Calculations on an As dangling bond (back-bonded to two Ga and one In) with added Cl near the Al2O3/In0.5Ga0.5As(110) interface (interface 1 (upper (110) face of In0.5Ga0.5As under Al2O3), 0.6 Å into In0.5Ga0.5As) with HSE06 (remark: one site in one model; the glass itself may hold the carrier; a lower structure may be missing; the passivant doesn't stay bonded at the defect; the defect moves or rebonds away from this site; its depth differs with its charge; this method missed its lab check) yield a transition level above valence band of In0.5Ga0.5As (0/-1) of 0.26 eV and a transition level above valence band of In0.5Ga0.5As (-1/-2) of 0.26 eV.